When interstitial O in amorphous In-Ga-Zn oxide (In:Ga:Zn = 1:3:2) (at a site where it rests at charge 0 as a peroxide ion, with O bonded to Ga at 1.94 Å, Ga at 2.12 Å, and O bonded to Zn at 2.02 Å, Ga at 2.16 Å, Zn at 2.19 Å) is calculated with DFT-r2SCAN (remark: a learned potential made the glass; not checked against measurements, and a related check on crystals missed; the RPA puts such levels lower in energy; one site in one model), the transition level (0/−2) below E$_{c}$ is 1.54 eV.

When ruthenium at an interstitial site in α-AlF$_{3}$ [R-3c] is calculated with r2SCAN with HSE06 band edges (remark: a lower state may be missing; less sure for a partly filled d or f shell; the host's gap may be too narrow), the double acceptor level (−1/−2) below E$_{c}$ is 0.88 eV.

We ran DFT-HSE06 on N-doped amorphous In-Ga-O (one N_O, In:Ga = 1:5) (mean over 8 sites with 3 Ga around the replaced O) (remark: a learned potential made the glass; not checked against measurements, and a related check on crystals missed; the RPA puts such levels lower in energy) and found that its transition level (+1/−1) below E$_{c}$ is 1.09 eV.

We ran DFT-r2SCAN on N on O's site in amorphous Ga-Zn oxide (Ga:Zn = 1:2) (at an O site originally bonded to Ga at 1.85 Å, Zn at 2.01 Å, Zn at 2.01 Å, Zn at 2.10 Å) (remark: a learned potential made the glass; not checked against measurements, and a related check on crystals missed; the RPA puts such levels lower in energy; one site in one model; may include the glass's own relaxation) and found that its transition level (+1/−1) below E$_{c}$ is 1.31 eV.

We ran DD-PBE0 on H interstitial in an amorphous In-Si mixed oxide (In:Si = 14:1 by moles of metal) (152-atom sample no. 4) (remark: a learned potential made the glass; not checked against measurements) and found that its energy below the CB edge at which the formation energies of the most stable +1 site and the most stable -1 site cross (hydride only for charge -1) is -1.12 eV and its depth of the thermodynamic transition level ε(+1/-1) below the CBM, using the most stable site for each charge is -0.59 eV.

We ran DFT-r2SCAN on O interstitial in an amorphous Ga-Zn mixed oxide (Ga:Zn = 1:1 by moles of metal) (mean over sites) (remark: a learned potential made the glass; not checked against measurements, and a related check on crystals missed; the RPA puts such levels lower in energy) and found that its transition level (0/−2) below E$_{c}$ is 1.22 eV.

We ran DFT-HSE06 on F-doped amorphous In-Zn-O (one F_O, In:Zn = 5:1) (at an O site originally bonded to In at 2.04 Å, In at 2.06 Å, In at 2.08 Å) (remark: a learned potential made the glass; not checked against measurements; one site in one model; one of its charges may have a lower form; the ion has left its site, so it's more like an interstitial near a neutral vacancy; it settled at another place or with other bonds; in a larger cell the conduction band may take its electrons) and found that its transition level (+1/−1) below E$_{c}$ is -0.97 eV.

When H interstitial in an amorphous In-Hf mixed oxide (In:Hf = 5:1 by moles of metal) (mean over samples) is calculated with DFT-r2SCAN (remark: a learned potential made the glass; not checked against measurements; the RPA puts such levels lower in energy; some of its traps are shallow in r2SCAN, and may ionise in a larger cell), the depth of the thermodynamic transition level ε(+1/-1) below the CBM, using the most stable site for each charge is -0.76 eV.

We ran HSE06 (relaxed in HSE06) on interstitial H in amorphous In-Si-Zn oxide (In:Si:Zn = 3:1:2) (145-atom sample no. 4) (remark: a learned potential made the glass; not checked against measurements; the RPA puts such levels lower in energy) and found that its energy below the CB edge at which the formation energies of the most stable +1 site and the most stable -1 site cross (hydride only for charge -1) is -0.66 eV and its depth of the thermodynamic transition level ε(+1/-1) below the CBM, using the most stable site for each charge is -0.45 eV.

We ran HISS on H interstitial in an amorphous In-Si mixed oxide (In:Si = 5:1 by moles of metal) (155-atom sample no. 3) (remark: a learned potential made the glass; not checked against measurements) and found that its energy below the CB edge at which the formation energies of the most stable +1 site and the most stable -1 site cross (hydride only for charge -1) is -0.52 eV and its depth of the thermodynamic transition level ε(+1/-1) below the CBM, using the most stable site for each charge is -0.20 eV.

When the chlorine-on-oxygen substitutional defect in amorphous indium-gallium-zinc oxide (In:Ga:Zn molar ratio of 4:2:3) (at an O site originally bonded to In at 2.10 Å, In at 2.11 Å, In at 2.18 Å) is calculated with HSE06 (relaxed in HSE06) (remark: a learned potential made the glass; not checked against measurements; one site in one model; may include the glass's own relaxation; includes a lasting rearrangement of the glass), the transition level (+1/−1) below E$_{c}$ is -0.88 eV.

When interstitial H in amorphous In-Ga-Sn oxide (In:Ga:Sn = 1:1:1) (mean over sites) is calculated with DD-PBE0 (remark: a learned potential made the glass; not checked against measurements), the charge transition level ε(+1/-1) below the CBM with the -1 state restricted to the hydride is -0.84 eV.

We ran DD-RSH-CAM on In on Si's site in Si2ON2 [Cmc21] (remark: a lower state may be missing; the host's gap may be too wide; this method missed its lab check) and found that its transition level (−1/−3) below E$_{c}$ is 1.29 eV.

We ran DD-PBE0 on an O vacancy in amorphous In-Al oxide (In:Al = 2:1) (mean over sites) (remark: a learned potential made the glass; not checked against measurements; leaves out sites that trap nothing, so probably too deep for the whole film; some of its traps are shallow in r2SCAN, and may ionise in a larger cell) and found that its transition level (+2/0) below E$_{c}$ is 0.18 eV, its energy separation E$_{C}$ − E$_{T}$ for the +2/0 transition, each charge state having made any downhill hop is 0.12 eV and its ε(+2/0) referenced downward from E$_{CBM}$, both charge states constrained to one site is 0.54 eV.

We ran HISS on interstitial H in amorphous In2O3 (in cells of 150 atoms) (150-atom sample no. 6) (remark: a learned potential made the glass; not checked against measurements) and found that its energy below the CB edge at which the formation energies of the most stable +1 site and the most stable -1 site cross (hydride only for charge -1) is -0.97 eV and its depth of the thermodynamic transition level ε(+1/-1) below the CBM, using the most stable site for each charge is -0.72 eV.

When Fe_B defect in a freestanding h-BN monolayer is calculated with rev-vdW-DF2 (remark: the conduction band edge is a weakly bound state; such values missed their lab check), the donor level (+1/0) below E$_{c}$ is 4.19 eV and the acceptor level (0/−1) below E$_{c}$ is 1.33 eV.